Simulation summary

At the GGA-PBE level, Y2FeAl3 [R-3m] shows a ρ of 4.517 g cm⁻³, a mean nearest-neighbour (NN) spacing of 2.851 Å, a cell parameter a of 5.532 Å, a length of lattice vector c of 13.09 Å and an average distance from the Y site to its 16 nearest neighbors of 3.243 Å.
According to GGA-PBE, orthorhombic In3AlN3As [Pmmm] has a ρ of 6.676 g cm⁻³, a mean nearest-neighbour (NN) spacing of 2.238 Å, a cell parameter a of 3.267 Å, a b-axis lattice constant of 5.014 Å, a length of lattice vector c of 7.416 Å and an average distance from the N site to its 6 nearest neighbors of 2.404 Å.
According to GGA-PBEsol, rhombohedral YAuOSe [R3m] has a ρ of 8.557 g cm⁻³, a mean nearest-neighbour (NN) spacing of 2.384 Å, a cell parameter a of 3.994 Å, a length of lattice vector c of 16.05 Å and an average distance from the Au site to its 6 nearest neighbors of 2.805 Å.
According to GGA-PBEsol, cubic BaIn [Pm-3m] has a ρ of 5.673 g cm⁻³, a mean nearest-neighbour (NN) spacing of 3.633 Å, a cell parameter a of 4.195 Å and an average distance from the Ba site to its 8 nearest neighbors of 3.633 Å.